Fe₂Co₃ (I4/mmm), Ir at the Co position (8-fold site), site fraction 1/15
functional: mBEEF
mean density of states in a window of roughly ±0.4 eV centred on E_F: 0.436 states/eV per atom
DOS spin polarization near E_F: -33.80 %
total magnetization of the cell: 54.87 Bohr magnetons
largest atomic spin magnetic moment: 2.922 Bohr magnetons

RuCuAl₄ (P4/mmm)
functional: PBEsol
remark: without LO-TO splitting
maximum zone-center phonon frequency (no LO-TO splitting): 316 cm^-1

Ge₃C₂ (Imm2), (110) slab, 8.1 Å thick film
functional: LDA
remark: doubtful: the gap is so narrow that the bands may be crossed or inverted
calculated E_gap: 0.11 eV

Ag2CuSnTe4 (I-42m)
functional: PBEsol
volume per atom: 29.9 Å3/atom

TaNiP (Pnma), (010) slab, 3.6 Å thick film
functional: r2SCAN
mean density of states in a window of roughly ±0.2 eV centred on E_F: 0.462 states/eV per atom

Pd4GaAl3 (R3), neutral Pd vacancy (13-fold site), 32-atom cell
functional: r2SCAN+rVV10+SOC
mean density of states in a window of roughly ±0.4 eV centred on E_F: 0.277 states/eV per atom

V₄Cr₂Mn₃ (P3̄m1), (112̄0) slab, 8.0 Å thick film
functional: PBEsol
E_vac − E_F: 4.85 eV

Hf2Ge (I4/mcm)
functional: PBEsol
volume per atom: 18.7 Å3/atom